First-principles data

formula; space group; functional; remark; computed band-gap energy [eV]; observed
triclinic C4H8N4O2; P-1, No. 2; HSE06; -; 4.90; -
tetragonal OsFr3O4; I4/mmm, No. 139; HSE06; -; 1.62; -
tetragonal AlInP2; I-42d, No. 122; GW (G0W0 from r²SCAN); -; 2.57; Al0.5In0.5P (alloy, F-43m): smallest direct gap 2.61 eV (film, 6e+17 carriers per cm³, p-type cladding layer in laser structure, photoreflectance)
orthorhombic UPr2S5; Pnma, No. 62; r²SCAN; 4f levels left out; 0.27; -
hexagonal RbMgCO3F; P-62m, No. 189; HSE06; -; 6.78; -
rhombohedral NaO8; R-3m, No. 166; HSE06; -; 0.00; -
tetragonal Cu2SrKF8; I-4, No. 82; HSE06; -; 1.56; -
orthorhombic ZnCdS2; Pmc2_1, No. 26; GW (G0W0 from r²SCAN); -; 2.88; -
CaHfAsP; R3m; HSE06; -; 0.00; -
monoclinic C6H7N3O; C2/c, No. 15; HSE06; -; 4.11; -
CaLaIrO6; P-31c; r²SCAN; -; 0.00; -
monoclinic NH4V3O8; P2_1/m, No. 11; HSE06; -; 3.45; -
orthorhombic TiNiFrOF5; Imma, No. 74; HSE06; -; 4.56; -
monoclinic CrNa2F8; C2/m, No. 12; r²SCAN; -; 0.65; -
cubic BiPdSb; P2_13, No. 198; HSE06; -; 0.00; -
rhombohedral PtY3Rb3O8; R-3m, No. 166; r²SCAN; -; 2.05; -